{"formula": "clean RuAl(110) surface", "case": "C atom (in CH3; bonded to 3 H, and to 2 Ru and Al of the surface) of reacted ZnMe2 (split into CH3Zn (on Ru) and CH3 (on Al and Ru)), adsorbate coverage of 1.00 per nm²", "xc": "r2SCAN+rVV10", "remark": "other products may be lower", "minimum bond distance r_min(C–H) [Å]": 1.10, "d_max(C–H) [Å]": 1.13, "adsorbate–substrate bond distance d(C–Ru) [Å]": 2.27, "adsorbate–substrate bond distance d(C–Al) [Å]": 2.32, "height h above the top non-H atom of the adsorbate-free slab [Å]": 1.7}
{"formula": "C14 Laves phase ZrRu2", "case": "structure optimized with r2SCAN", "xc": "LAK", "ballistic conductance per unit area across the (0001) plane [×10¹⁵ S/m²]": 0.556, "ballistic conductance per unit area across the (10-10) plane [×10¹⁵ S/m²]": 0.446, "ballistic conductance per unit area across the (11-20) plane [×10¹⁵ S/m²]": 0.453, "ballistic conductance per unit area across the (10-11) plane [×10¹⁵ S/m²]": 0.496}